First-principles data

When Al2 Hf1 O6 Sr1 (space group Imm2) (-3% [100] uniaxial strain) is calculated with PBE, the maximum distance from Sr to its first-shell neighbors is 2.497 Å and the ⟨ε_⊥⟩ is 0.679 %.